r2SCAN meta-GGA run on MgInTiS4 (Imma) finished: S 3p-band center vs. VBM (occupied states) = -3.43 eV
r2SCAN meta-GGA run on Nb4Ru5Ir4 (I4/m, tetragonal) finished: interband contribution to ε_2 at 3 eV = 31, interband contribution to ε_2 at 5 eV = 13